Relaxed structures from a DFT study of an adatom of Ge on free-standing monolayer 2H-MoSe2

They can include metastable forms and reference structures, such as a clean host or a free molecule. Learned potentials proposed many of the starting structures, and made any amorphous part.

A slab (GeMo36Se72, charge -2), relaxed in HSE06:
109
Lattice="19.6876 0 0 -9.8438 17.05 0 0 0 19" pbc="T T F"
Se 0.001 1.915 6.669
Se 3.28 1.914 6.672
Se 6.555 1.89 6.707
Se 9.842 1.891 6.71
Se 13.126 1.891 6.709
Se 16.414 1.89 6.705
Se -1.637 4.74 6.71
Se 1.641 4.735 6.717
Se 4.918 4.74 6.711
Se 8.199 4.737 6.71
Se 11.484 4.736 6.711
Se 14.769 4.737 6.709
Se -3.277 7.58 6.717
Se 0.003 7.581 6.718
Se 3.279 7.581 6.718
Se 6.558 7.58 6.717
Se 9.841 7.581 6.71
Se 13.127 7.581 6.709
Se -4.917 10.421 6.71
Se -1.636 10.42 6.718
Se 1.641 10.419 6.724
Se 4.918 10.42 6.718
Se 8.198 10.421 6.71
Se 11.484 10.429 6.706
Se -6.545 13.252 6.671
Se -3.282 13.262 6.717
Se 0.001 13.257 6.718
Se 3.28 13.257 6.718
Se 6.563 13.262 6.716
Se 9.825 13.252 6.669
Se -8.203 16.103 6.703
Se -4.905 16.092 6.672
Se -1.64 16.097 6.711
Se 1.641 16.098 6.717
Se 4.921 16.098 6.71
Se 8.186 16.091 6.668
Mo 3.331 0.029 8.309
Mo 19.636 0.029 8.305
Mo -1.625 2.838 8.348
Mo 1.64 2.82 8.347
Mo 4.907 2.839 8.35
Mo -6.558 11.381 8.349
Mo 9.839 11.383 8.348
Mo -4.941 14.219 8.348
Mo 8.223 14.22 8.346
Mo 11.483 14.15 8.306
Mo 6.574 17.038 8.348
Mo 9.843 0 8.361
Mo 13.127 0 8.361
Mo 8.202 2.841 8.356
Mo 11.484 2.839 8.358
Mo 14.767 2.841 8.354
Mo -3.28 5.682 8.36
Mo 0 5.688 8.363
Mo 3.281 5.688 8.364
Mo 6.561 5.683 8.361
Mo 9.841 5.685 8.358
Mo 13.127 5.685 8.358
Mo -4.922 8.526 8.361
Mo -1.637 8.527 8.368
Mo 1.64 8.525 8.371
Mo 4.918 8.527 8.369
Mo 8.203 8.527 8.361
Mo 11.484 8.526 8.355
Mo -3.277 11.364 8.363
Mo 0 11.367 8.371
Mo 3.281 11.367 8.371
Mo 6.559 11.365 8.363
Mo -1.637 14.206 8.364
Mo 1.641 14.204 8.369
Mo 4.918 14.206 8.363
Mo -3.291 17.039 8.35
Se 0.006 1.862 10.01
Se 3.274 1.864 10.012
Se 6.551 1.888 10
Se 9.84 1.895 10.008
Se 13.13 1.894 10.007
Se 16.418 1.887 9.998
Se -1.636 4.724 10.007
Se 1.64 4.715 10.002
Se 4.917 4.725 10.008
Se 8.201 4.733 10.008
Se 11.485 4.736 10.006
Se 14.768 4.732 10.007
Se -3.283 7.577 10.01
Se 0 7.575 10.02
Se 3.281 7.575 10.02
Se 6.564 7.577 10.011
Se 9.846 7.582 10.007
Se 13.123 7.582 10.007
Se -4.929 10.429 10.008
Se -1.643 10.421 10.02
Se 1.641 10.419 10.021
Se 4.925 10.422 10.019
Se 8.211 10.43 10.008
Se 11.484 10.433 9.998
Se -6.587 13.282 10.01
Se -3.3 13.271 10.002
Se -0.003 13.262 10.02
Se 3.285 13.263 10.02
Se 6.582 13.272 10.001
Se 9.867 13.283 10.012
Se -4.951 16.112 10.012
Se -1.652 16.104 10.009
Se 1.641 16.105 10.011
Se 4.935 16.105 10.008
Se 8.235 16.113 10.012
Se -8.207 16.102 10.056
Ge -8.251 16.095 12.332

A slab (GeMo36Se72, charge +2), relaxed in rev-vdW-DF2:
109
Lattice="19.8217 0 0 -9.9108 17.1661 0 0 0 19" pbc="T T F"
Se 6.602 1.911 7.034
Se 9.91 1.91 7.016
Se 13.218 1.911 7.034
Se 4.956 4.762 7.035
Se 8.259 4.768 7.012
Se 11.561 4.768 7.013
Se 14.864 4.762 7.034
Se -3.306 7.623 7.024
Se -0.001 7.607 7.038
Se 3.304 7.622 7.024
Se 6.609 7.627 7.016
Se 9.91 7.628 7.013
Se 13.211 7.628 7.016
Se -4.963 10.491 7.024
Se -1.656 10.488 7.023
Se 1.654 10.488 7.023
Se 4.961 10.492 7.024
Se 8.264 10.491 7.034
Se 11.556 10.491 7.034
Se -3.322 13.361 7.037
Se -0.001 13.355 7.023
Se 3.32 13.361 7.038
Se -1.657 16.217 7.024
Se 1.655 16.216 7.024
Se 3.301 1.906 7.071
Se 16.519 1.907 7.071
Se -1.658 4.743 7.065
Se 1.655 4.743 7.066
Se -6.632 13.36 7.065
Se 6.629 13.359 7.064
Se 9.909 13.352 7.07
Se -4.976 16.229 7.065
Se 4.974 16.228 7.067
Se -0.001 1.872 7.169
Se -8.292 16.23 7.166
Se 8.29 16.231 7.167
Mo 6.617 0.008 8.713
Mo 9.91 0.005 8.695
Mo 13.203 0.008 8.714
Mo 4.968 2.868 8.73
Mo 8.264 2.867 8.694
Mo 11.557 2.867 8.694
Mo 14.852 2.868 8.73
Mo -0.001 5.707 8.731
Mo 3.315 5.727 8.714
Mo 6.615 5.723 8.694
Mo 9.91 5.721 8.687
Mo 13.205 5.723 8.694
Mo 16.504 5.727 8.714
Mo -1.656 8.579 8.699
Mo 1.655 8.579 8.7
Mo 4.959 8.58 8.694
Mo 8.261 8.574 8.694
Mo 11.559 8.575 8.694
Mo 14.861 8.58 8.695
Mo -3.31 11.443 8.699
Mo -0.001 11.444 8.694
Mo 3.308 11.442 8.699
Mo 6.608 11.43 8.713
Mo 9.91 11.428 8.729
Mo 13.212 11.43 8.713
Mo -4.968 14.311 8.729
Mo -1.655 14.31 8.699
Mo 1.652 14.31 8.699
Mo 4.966 14.311 8.73
Mo 3.325 0.039 8.775
Mo 16.495 0.039 8.774
Mo 1.696 2.861 8.775
Mo 18.124 2.861 8.776
Mo 8.281 14.265 8.774
Mo 11.538 14.266 8.774
Mo 0 0 8.888
Se 6.638 1.917 10.387
Se 9.91 1.912 10.369
Se 13.182 1.917 10.387
Se -1.682 4.81 10.41
Se 1.68 4.81 10.41
Se 4.98 4.79 10.387
Se 8.267 4.773 10.368
Se 11.553 4.773 10.368
Se 14.84 4.79 10.387
Se -3.313 7.642 10.377
Se -0.001 7.639 10.38
Se 3.311 7.642 10.377
Se 6.611 7.626 10.369
Se 9.91 7.619 10.367
Se 13.209 7.626 10.369
Se -4.949 10.476 10.377
Se -1.652 10.491 10.369
Se 1.649 10.491 10.37
Se 4.947 10.476 10.377
Se 8.252 10.458 10.387
Se 11.568 10.458 10.386
Se -6.586 13.306 10.409
Se -3.296 13.346 10.379
Se -0.001 13.35 10.37
Se 3.293 13.346 10.38
Se 6.584 13.304 10.411
Se -4.906 16.216 10.41
Se -1.638 16.213 10.377
Se 1.635 16.213 10.377
Se 4.904 16.215 10.409
Se 3.363 1.941 10.453
Se 16.457 1.942 10.452
Se -0.001 2.055 10.484
Se 9.91 13.282 10.451
Se -8.13 16.137 10.482
Se 8.13 16.138 10.481
Ge 19.819 -0.002 11.988

A slab (GeMo36Se72, charge +1, net moment 1 μB), relaxed in rev-vdW-DF2:
109
Lattice="19.8217 0 0 -9.9108 17.1661 0 0 0 19" pbc="T T F"
Se -0.004 1.897 6.918
Se 3.309 1.898 6.924
Se 6.61 1.906 6.907
Se 9.913 1.909 6.893
Se 13.215 1.908 6.891
Se 16.518 1.906 6.902
Se -1.652 4.767 6.898
Se 1.653 4.757 6.909
Se 4.958 4.767 6.9
Se 8.261 4.769 6.894
Se 11.564 4.769 6.891
Se 14.866 4.768 6.892
Se -3.305 7.63 6.897
Se -0.001 7.629 6.899
Se 3.305 7.628 6.899
Se 6.611 7.632 6.898
Se 9.913 7.631 6.9
Se 13.213 7.63 6.901
Se -4.966 10.492 6.917
Se -1.662 10.497 6.908
Se 1.651 10.492 6.899
Se 4.963 10.495 6.903
Se 8.271 10.497 6.915
Se 11.562 10.492 6.919
Se -3.31 13.361 6.923
Se 0 13.354 6.9
Se 3.308 13.354 6.899
Se 6.619 13.359 6.915
Se -4.95 16.216 6.92
Se -1.652 16.216 6.907
Se 1.653 16.214 6.895
Se 4.958 16.214 6.901
Se 8.26 16.212 6.92
Se -6.616 13.361 6.982
Se 9.934 13.365 6.956
Se -8.256 16.201 6.983
Mo 3.346 0.002 8.615
Mo 6.616 0.005 8.592
Mo 9.917 0.005 8.571
Mo 13.214 0.004 8.568
Mo 16.51 0.004 8.584
Mo 19.787 0.009 8.609
Mo 1.65 2.852 8.591
Mo 4.965 2.868 8.582
Mo 8.266 2.864 8.571
Mo 11.564 2.862 8.565
Mo 14.863 2.863 8.568
Mo 18.163 2.867 8.579
Mo -0.002 5.721 8.573
Mo 3.307 5.721 8.574
Mo 6.611 5.723 8.57
Mo 9.913 5.72 8.568
Mo 13.214 5.719 8.568
Mo 16.516 5.721 8.569
Mo -1.654 8.582 8.573
Mo 1.652 8.583 8.571
Mo 4.958 8.584 8.572
Mo 8.262 8.58 8.577
Mo 11.562 8.575 8.583
Mo 14.868 8.575 8.578
Mo -3.312 11.447 8.591
Mo 0 11.448 8.574
Mo 3.305 11.446 8.572
Mo 6.612 11.447 8.584
Mo 9.916 11.437 8.604
Mo 13.205 11.41 8.609
Mo -4.933 14.341 8.615
Mo -1.641 14.31 8.582
Mo 1.655 14.308 8.57
Mo 4.954 14.31 8.578
Mo 8.256 14.313 8.605
Mo 11.553 14.3 8.669
Se 9.919 1.912 10.243
Se 13.212 1.911 10.241
Se -1.658 4.777 10.247
Se 4.963 4.78 10.25
Se 8.264 4.77 10.243
Se 11.564 4.765 10.241
Se 14.864 4.767 10.242
Se -3.299 7.62 10.247
Se 0.001 7.63 10.245
Se 3.304 7.631 10.244
Se 6.607 7.627 10.246
Se 9.908 7.616 10.25
Se 13.217 7.613 10.25
Se -1.647 10.488 10.25
Se 1.654 10.49 10.244
Se 4.952 10.489 10.248
Se 0.013 13.352 10.249
Se 3.301 13.352 10.246
Se 1.656 16.216 10.243
Se -0.021 1.935 10.267
Se 3.323 1.934 10.267
Se 6.624 1.922 10.255
Se 16.505 1.918 10.25
Se 1.652 4.774 10.25
Se -4.942 10.459 10.266
Se 8.249 10.476 10.262
Se 11.554 10.455 10.279
Se -6.531 13.311 10.299
Se 9.864 13.325 10.304
Se -3.271 13.355 10.266
Se 6.589 13.35 10.263
Se -4.92 16.233 10.3
Se -1.631 16.22 10.255
Se 4.942 16.217 10.25
Se 8.224 16.223 10.28
Se -8.255 16.298 10.299
Ge -7.806 14.566 12.109

A slab (GeMo36Se72, net moment 2 μB), relaxed in rev-vdW-DF2:
109
Lattice="19.8217 0 0 -9.9108 17.1661 0 0 0 19" pbc="T T F"
Se -0.004 1.918 6.614
Se 3.307 1.918 6.614
Se 6.608 1.908 6.628
Se 9.911 1.907 6.627
Se 13.214 1.907 6.627
Se 16.517 1.908 6.628
Se -1.653 4.772 6.627
Se 1.652 4.768 6.631
Se 4.956 4.772 6.627
Se 8.259 4.769 6.627
Se 11.563 4.768 6.628
Se 14.866 4.769 6.627
Se -3.303 7.63 6.63
Se 0 7.63 6.631
Se 3.303 7.63 6.631
Se 6.606 7.63 6.63
Se 9.91 7.629 6.627
Se 13.215 7.629 6.627
Se -4.953 10.488 6.627
Se -1.651 10.491 6.631
Se 1.652 10.491 6.632
Se 4.955 10.491 6.631
Se 8.256 10.488 6.627
Se 11.562 10.49 6.628
Se -6.6 13.343 6.614
Se 9.903 13.343 6.614
Se -3.304 13.352 6.631
Se 0 13.351 6.631
Se 3.303 13.351 6.631
Se 6.607 13.352 6.631
Se -8.259 16.212 6.638
Se -4.945 16.21 6.614
Se -1.649 16.212 6.627
Se 1.652 16.211 6.63
Se 4.952 16.211 6.627
Se 8.248 16.21 6.614
Mo 3.334 0.018 8.283
Mo 9.911 0.001 8.301
Mo 13.214 0.001 8.301
Mo 19.79 0.018 8.283
Mo -1.65 2.864 8.298
Mo 1.652 2.852 8.297
Mo 4.953 2.864 8.298
Mo 8.26 2.862 8.299
Mo 11.563 2.861 8.3
Mo 14.865 2.862 8.299
Mo -3.304 5.722 8.301
Mo -0.002 5.722 8.302
Mo 3.305 5.722 8.302
Mo 6.608 5.722 8.301
Mo 9.911 5.722 8.3
Mo 13.214 5.722 8.3
Mo -4.956 8.582 8.301
Mo -1.652 8.583 8.303
Mo 1.652 8.583 8.304
Mo 4.955 8.583 8.303
Mo 8.259 8.582 8.301
Mo 11.563 8.582 8.299
Mo -6.604 11.445 8.298
Mo -3.305 11.443 8.302
Mo -0.001 11.444 8.304
Mo 3.304 11.444 8.304
Mo 6.608 11.443 8.302
Mo 9.907 11.445 8.298
Mo -4.963 14.309 8.297
Mo -1.651 14.307 8.302
Mo 1.652 14.305 8.303
Mo 4.955 14.307 8.302
Mo 8.266 14.309 8.298
Mo 11.563 14.269 8.283
Mo -3.303 17.163 8.298
Mo 6.606 17.163 8.298
Se -8.259 16.212 9.925
Se -0.003 1.906 9.975
Se 3.307 1.906 9.975
Se 6.607 1.908 9.97
Se 9.911 1.908 9.973
Se 13.214 1.908 9.973
Se 16.518 1.908 9.97
Se -1.653 4.768 9.974
Se 1.652 4.762 9.971
Se 4.956 4.768 9.974
Se 8.26 4.768 9.973
Se 11.563 4.768 9.972
Se 14.865 4.768 9.973
Se -3.305 7.629 9.974
Se 0 7.628 9.976
Se 3.304 7.628 9.976
Se 6.608 7.629 9.974
Se 9.911 7.629 9.973
Se 13.214 7.629 9.973
Se -4.956 10.49 9.974
Se -1.653 10.491 9.976
Se 1.652 10.49 9.976
Se 4.956 10.491 9.976
Se 8.26 10.49 9.974
Se 11.562 10.49 9.97
Se -6.61 13.349 9.975
Se 9.914 13.35 9.975
Se -3.309 13.355 9.971
Se -0.001 13.352 9.976
Se 3.304 13.352 9.976
Se 6.612 13.355 9.971
Se -4.956 16.216 9.975
Se -1.652 16.214 9.974
Se 1.652 16.214 9.974
Se 4.955 16.214 9.974
Se 8.259 16.216 9.975
Ge -8.258 16.21 12.386

A slab (GeMo36Se72, charge -1, net moment 1 μB), relaxed in rev-vdW-DF2:
109
Lattice="19.8217 0 0 -9.9108 17.1661 0 0 0 19" pbc="T T F"
Se 0.009 1.911 6.844
Se 3.317 1.916 6.785
Se 6.607 1.908 6.83
Se 9.913 1.905 6.834
Se 13.216 1.905 6.835
Se 16.523 1.906 6.834
Se -1.656 4.766 6.835
Se 1.652 4.769 6.833
Se 4.956 4.769 6.831
Se 8.261 4.77 6.831
Se 11.565 4.769 6.835
Se 14.87 4.768 6.839
Se -3.302 7.631 6.843
Se 0 7.625 6.845
Se 3.301 7.632 6.837
Se 6.606 7.633 6.835
Se 9.912 7.631 6.836
Se 13.216 7.631 6.837
Se -4.953 10.491 6.843
Se -1.652 10.49 6.844
Se 1.65 10.491 6.842
Se 4.953 10.493 6.84
Se 8.258 10.493 6.836
Se 11.564 10.494 6.84
Se -6.611 13.349 6.835
Se 0 13.349 6.842
Se 3.301 13.35 6.839
Se -3.307 13.353 6.845
Se 6.608 13.355 6.841
Se 9.911 13.356 6.834
Se -8.252 16.219 6.847
Se -4.953 16.212 6.831
Se -1.651 16.209 6.836
Se 1.653 16.209 6.84
Se 4.958 16.211 6.84
Se 8.252 16.209 6.809
Mo 6.61 0.001 8.504
Mo 9.911 -0.001 8.509
Mo 13.215 0 8.51
Mo 3.318 0.064 8.489
Mo 1.711 2.839 8.491
Mo 4.942 2.854 8.496
Mo 8.262 2.864 8.502
Mo 11.564 2.861 8.507
Mo 14.865 2.857 8.508
Mo 18.158 2.868 8.503
Mo -3.302 5.723 8.513
Mo -0.008 5.713 8.512
Mo 3.306 5.724 8.504
Mo 6.611 5.723 8.502
Mo 9.911 5.722 8.506
Mo 13.215 5.723 8.509
Mo -1.651 8.584 8.516
Mo 1.653 8.585 8.513
Mo 4.954 8.584 8.509
Mo 8.259 8.585 8.507
Mo 11.564 8.582 8.51
Mo 14.864 8.582 8.514
Mo -6.605 11.446 8.514
Mo -3.302 11.445 8.516
Mo 0 11.444 8.516
Mo 3.301 11.446 8.514
Mo 6.608 11.444 8.51
Mo 9.906 11.446 8.509
Mo -4.967 14.303 8.512
Mo -1.649 14.305 8.513
Mo 1.652 14.302 8.514
Mo 4.95 14.302 8.511
Mo 8.263 14.319 8.506
Mo 11.562 14.288 8.505
Mo 6.62 17.162 8.505
Mo 9.877 17.15 8.499
Se 0.041 1.883 10.227
Se 3.293 1.901 10.22
Se 6.603 1.91 10.174
Se 9.909 1.909 10.178
Se 13.215 1.906 10.182
Se 16.518 1.906 10.185
Se -1.654 4.765 10.19
Se 1.661 4.752 10.169
Se 4.956 4.763 10.175
Se 8.258 4.767 10.176
Se 11.561 4.769 10.18
Se 14.866 4.765 10.181
Se -3.304 7.629 10.187
Se 0.002 7.622 10.185
Se 3.305 7.625 10.182
Se 6.607 7.627 10.178
Se 9.911 7.628 10.18
Se 13.212 7.628 10.185
Se -4.956 10.49 10.187
Se -1.651 10.491 10.19
Se 1.652 10.491 10.188
Se 4.956 10.491 10.183
Se 8.258 10.491 10.183
Se 11.56 10.491 10.181
Se -6.61 13.35 10.191
Se -3.308 13.357 10.184
Se 0.001 13.352 10.188
Se 3.303 13.351 10.189
Se 6.611 13.357 10.181
Se 9.909 13.352 10.187
Se -4.964 16.229 10.169
Se -1.655 16.216 10.182
Se 1.653 16.213 10.182
Se 4.961 16.213 10.181
Se 8.267 16.218 10.198
Se -8.257 16.259 10.221
Ge 0.878 0.483 12.215

A slab (GeMo36Se72, charge -2), relaxed in r2SCAN+rVV10:
109
Lattice="19.822 0 0 -9.911 17.1663 0 0 0 19" pbc="T T F"
Se -0.003 1.935 6.668
Se 3.301 1.935 6.667
Se 6.596 1.914 6.705
Se 9.907 1.915 6.707
Se 13.213 1.916 6.707
Se 16.524 1.914 6.706
Se -1.651 4.782 6.709
Se 1.649 4.776 6.715
Se 4.948 4.783 6.708
Se 8.253 4.78 6.706
Se 11.56 4.78 6.709
Se 14.867 4.78 6.707
Se -3.302 7.643 6.716
Se 0 7.644 6.716
Se 3.298 7.644 6.715
Se 6.6 7.643 6.716
Se 9.906 7.643 6.706
Se 13.214 7.643 6.707
Se -4.954 10.504 6.709
Se -1.651 10.503 6.715
Se 1.649 10.502 6.721
Se 4.948 10.503 6.715
Se 8.251 10.504 6.708
Se 11.56 10.511 6.705
Se -6.596 13.354 6.667
Se -3.309 13.364 6.716
Se -0.002 13.359 6.715
Se 3.299 13.359 6.716
Se 6.607 13.364 6.716
Se 9.894 13.354 6.668
Se -8.263 16.224 6.708
Se -4.943 16.215 6.666
Se -1.654 16.219 6.708
Se 1.649 16.219 6.715
Se 4.952 16.219 6.709
Se 8.241 16.216 6.669
Mo 3.352 0.04 8.315
Mo 19.769 0.04 8.317
Mo 11.561 14.259 8.316
Mo 9.907 0.012 8.366
Mo 13.213 0.012 8.366
Mo 1.649 2.843 8.353
Mo -1.636 2.868 8.356
Mo 4.934 2.868 8.354
Mo 8.256 2.873 8.36
Mo 11.56 2.869 8.363
Mo 14.864 2.873 8.361
Mo -3.307 5.731 8.367
Mo -0.003 5.738 8.369
Mo 3.301 5.738 8.368
Mo 6.605 5.731 8.366
Mo 9.904 5.735 8.363
Mo 13.215 5.735 8.363
Mo -4.96 8.595 8.366
Mo -1.65 8.598 8.374
Mo 1.649 8.594 8.376
Mo 4.947 8.598 8.373
Mo 8.258 8.596 8.366
Mo 11.559 8.594 8.36
Mo -6.606 11.475 8.355
Mo -3.303 11.453 8.368
Mo -0.004 11.456 8.376
Mo 3.302 11.455 8.376
Mo 6.6 11.453 8.368
Mo 9.903 11.473 8.355
Mo -4.984 14.332 8.352
Mo -1.65 14.315 8.368
Mo 1.648 14.311 8.374
Mo 4.948 14.314 8.369
Mo 8.281 14.331 8.353
Mo -3.321 17.164 8.354
Mo 6.617 17.164 8.356
Se 0.003 1.891 10.028
Se 3.295 1.889 10.027
Se 6.593 1.912 10.012
Se 9.904 1.919 10.02
Se 13.215 1.919 10.021
Se 16.526 1.912 10.013
Se -1.65 4.77 10.022
Se 1.649 4.757 10.015
Se 4.948 4.769 10.021
Se 8.254 4.776 10.021
Se 11.56 4.78 10.019
Se 14.865 4.777 10.021
Se -3.308 7.64 10.023
Se -0.002 7.638 10.032
Se 3.3 7.638 10.032
Se 6.606 7.64 10.022
Se 9.91 7.644 10.02
Se 13.209 7.644 10.02
Se -4.966 10.511 10.021
Se -1.657 10.504 10.033
Se 1.649 10.502 10.034
Se 4.955 10.504 10.033
Se 8.263 10.511 10.021
Se 11.56 10.515 10.012
Se -6.632 13.384 10.027
Se -3.326 13.375 10.013
Se -0.006 13.364 10.032
Se 3.303 13.363 10.032
Se 6.624 13.374 10.014
Se 9.93 13.382 10.026
Se -8.26 16.225 10.047
Se -4.987 16.233 10.028
Se -1.667 16.226 10.021
Se 1.649 16.226 10.023
Se 4.963 16.225 10.022
Se 8.283 16.233 10.027
Ge -8.226 16.23 12.334

A slab (GeMo36Se72, charge -2), relaxed in r2SCAN+rVV10:
109
Lattice="19.822 0 0 -9.911 17.1663 0 0 0 19" pbc="T T F"
Se -0.002 1.919 6.648
Se 3.305 1.919 6.648
Se -6.599 13.346 6.649
Se 9.902 13.346 6.649
Se -4.945 16.21 6.649
Se 8.249 16.21 6.649
Se 6.608 1.909 6.659
Se 9.911 1.908 6.659
Se 13.215 1.908 6.658
Se 16.518 1.909 6.659
Se -1.651 4.772 6.664
Se 1.652 4.769 6.663
Se 4.955 4.772 6.664
Se 8.259 4.77 6.659
Se 11.563 4.77 6.662
Se 14.867 4.77 6.659
Se -3.302 7.632 6.662
Se 0 7.633 6.663
Se 3.303 7.633 6.663
Se 6.605 7.632 6.662
Se 9.911 7.631 6.66
Se 13.215 7.632 6.66
Se -4.953 10.491 6.665
Se -1.65 10.491 6.663
Se 1.652 10.492 6.667
Se 4.954 10.491 6.663
Se 8.257 10.491 6.665
Se 11.563 10.491 6.66
Se -3.304 13.353 6.664
Se 0.001 13.351 6.663
Se 3.302 13.351 6.663
Se 6.608 13.353 6.664
Se -8.259 16.213 6.691
Se -1.65 16.212 6.664
Se 1.652 16.211 6.661
Se 4.954 16.212 6.664
Mo 3.349 0.028 8.304
Mo 6.602 0.002 8.312
Mo 9.916 0.004 8.314
Mo 13.209 0.004 8.314
Mo 16.524 0.002 8.312
Mo 19.776 0.028 8.304
Mo -1.65 2.857 8.312
Mo 1.652 2.856 8.313
Mo 4.954 2.857 8.312
Mo 8.26 2.863 8.312
Mo 11.563 2.857 8.312
Mo 14.866 2.863 8.312
Mo 0.006 5.728 8.316
Mo 3.298 5.728 8.316
Mo 6.613 5.726 8.314
Mo 9.907 5.726 8.313
Mo 13.219 5.726 8.313
Mo 16.513 5.726 8.314
Mo -1.651 8.585 8.317
Mo 1.652 8.58 8.318
Mo 4.954 8.585 8.317
Mo 8.259 8.578 8.315
Mo 11.563 8.584 8.314
Mo 14.866 8.578 8.315
Mo -6.611 11.45 8.314
Mo -3.297 11.448 8.317
Mo -0.003 11.447 8.318
Mo 3.307 11.447 8.318
Mo 6.6 11.448 8.317
Mo 9.915 11.45 8.313
Mo -4.961 14.31 8.314
Mo -1.651 14.299 8.316
Mo 1.652 14.305 8.317
Mo 4.954 14.299 8.316
Mo 8.264 14.31 8.314
Mo 11.563 14.253 8.304
Se -8.259 16.214 9.927
Se -0.004 1.912 9.974
Se 3.308 1.912 9.974
Se 6.609 1.91 9.967
Se 9.91 1.909 9.967
Se 13.215 1.909 9.967
Se 16.517 1.91 9.966
Se -1.652 4.769 9.965
Se 1.652 4.764 9.968
Se 4.956 4.769 9.965
Se 8.26 4.769 9.968
Se 11.563 4.769 9.964
Se 14.866 4.769 9.967
Se -3.304 7.63 9.969
Se 0 7.63 9.972
Se 3.304 7.631 9.972
Se 6.607 7.63 9.969
Se 9.912 7.63 9.968
Se 13.214 7.63 9.968
Se -4.956 10.491 9.966
Se -1.652 10.491 9.972
Se 1.652 10.491 9.97
Se 4.955 10.491 9.972
Se 8.26 10.491 9.966
Se 11.563 10.49 9.968
Se -6.607 13.348 9.974
Se 9.91 13.349 9.974
Se -3.308 13.355 9.969
Se 0 13.353 9.972
Se 3.303 13.353 9.972
Se 6.611 13.355 9.969
Se -4.951 16.216 9.974
Se -1.652 16.215 9.965
Se 1.652 16.214 9.969
Se 4.955 16.215 9.965
Se 8.255 16.216 9.974
Ge -8.258 16.206 12.352

A slab (GeMo36Se72, charge -2), relaxed in rev-vdW-DF2:
109
Lattice="19.8217 0 0 -9.9108 17.1661 0 0 0 19" pbc="T T F"
Se 0.002 1.918 6.688
Se 3.301 1.918 6.687
Se 6.595 1.9 6.748
Se 9.91 1.899 6.747
Se 13.215 1.899 6.747
Se 16.529 1.9 6.747
Se 8.257 4.764 6.75
Se 14.868 4.764 6.75
Se -6.604 13.341 6.735
Se 9.907 13.341 6.735
Se -4.943 16.202 6.712
Se -1.65 16.201 6.747
Se 4.953 16.201 6.747
Se 8.246 16.202 6.712
Se -1.651 4.759 6.751
Se 1.652 4.751 6.761
Se 4.954 4.759 6.751
Se 11.562 4.764 6.753
Se -3.301 7.624 6.761
Se 0.004 7.622 6.758
Se 3.299 7.622 6.758
Se 6.604 7.624 6.761
Se 9.91 7.626 6.756
Se 13.215 7.626 6.756
Se -4.954 10.486 6.76
Se -1.65 10.484 6.761
Se 1.652 10.483 6.763
Se 4.953 10.484 6.761
Se 8.257 10.486 6.76
Se 11.562 10.491 6.763
Se -3.307 13.347 6.762
Se 0.002 13.34 6.755
Se 3.301 13.34 6.755
Se 6.61 13.347 6.762
Se -8.259 16.206 6.76
Se 1.651 16.201 6.756
Mo 19.777 0.05 8.375
Mo 3.348 0.05 8.375
Mo -1.619 2.842 8.408
Mo 1.652 2.792 8.403
Mo 4.921 2.841 8.408
Mo 8.26 2.856 8.416
Mo 11.562 2.852 8.421
Mo 14.865 2.856 8.416
Mo -0.008 5.714 8.425
Mo 3.311 5.714 8.425
Mo 6.608 5.711 8.425
Mo 9.908 5.717 8.425
Mo 13.216 5.717 8.425
Mo 16.517 5.711 8.425
Mo -1.646 8.577 8.433
Mo 1.652 8.576 8.434
Mo 4.949 8.577 8.433
Mo 8.26 8.577 8.431
Mo 11.562 8.575 8.429
Mo 14.865 8.577 8.431
Mo -3.3 11.436 8.431
Mo 0 11.439 8.434
Mo 3.303 11.439 8.434
Mo 6.603 11.436 8.431
Mo -6.602 11.45 8.429
Mo 9.905 11.45 8.429
Mo -4.977 14.314 8.417
Mo -1.644 14.298 8.425
Mo 1.652 14.292 8.429
Mo 4.947 14.298 8.425
Mo 8.28 14.313 8.417
Mo 11.562 14.253 8.411
Mo -3.313 17.149 8.41
Mo 6.616 17.149 8.41
Mo -0.003 17.161 8.421
Mo 3.306 17.161 8.421
Se 0.033 1.853 10.146
Se 3.27 1.852 10.147
Se 6.591 1.895 10.085
Se 9.905 1.901 10.093
Se 13.219 1.901 10.093
Se 16.533 1.895 10.085
Se -1.646 4.742 10.095
Se 1.652 4.723 10.076
Se 4.949 4.742 10.095
Se 8.256 4.756 10.095
Se 11.562 4.76 10.096
Se 14.869 4.756 10.096
Se -3.302 7.616 10.099
Se 0.002 7.613 10.106
Se 3.301 7.613 10.106
Se 6.605 7.616 10.099
Se 9.911 7.621 10.102
Se 13.214 7.621 10.102
Se -4.956 10.488 10.103
Se -1.651 10.485 10.107
Se 1.652 10.485 10.108
Se 4.954 10.485 10.107
Se 8.259 10.488 10.103
Se 11.562 10.491 10.098
Se 0 13.347 10.106
Se 3.303 13.347 10.106
Se -6.611 13.357 10.11
Se -3.315 13.359 10.091
Se 6.618 13.359 10.091
Se 9.914 13.357 10.11
Se -4.982 16.229 10.091
Se -1.662 16.21 10.093
Se 1.651 16.209 10.092
Se 4.965 16.21 10.093
Se 8.284 16.229 10.091
Se -8.259 16.255 10.091
Ge -8.247 17.112 12.313
